Ta2N (P-31m), S trapped at a vacancy of N, the lowest of the inequivalent N sites, S next to 6 Ta by RPBE on rescaled r²SCAN geometries (remark: not checked against measurements; the lowest interstitial has a host atom off its site, which may take a high barrier to reach; in the undisturbed crystal it would dissolve less, bind to vacancies more strongly and perhaps move faster) → E_b of interstitial S to the vacancy (no ZPE, E_b > 0 for attraction) 2.48 eV, vacancy trap binding energy for the sulfur interstitial (attraction positive, r2SCAN ZPVE included) 2.48 eV